Simulation summary

a shorted capacitor of polar (Pca21) HfO2 (111) between Pt(111) electrodes, 6 cation planes thick, fcc Pt strained to fit the film, abrupt single-domain model, polarization counted from cubic fluorite / PBEsol with a finer k-mesh on r2SCAN+rVV10 geometries (remark: the same calculation in HSE06 missed its lab check; an electrode reconstructed) / φ$_{Bn}$ at the interface where P points from the electrode into the film: 2.37 eV / n-type Schottky barrier with polarisation pointing towards the interface: 2.48 eV / Schottky barrier for holes Φ$_{Bp}$ (P away from the contact): 2.01 eV / hole SBH at the interface on the head side of the polarization vector: 1.89 eV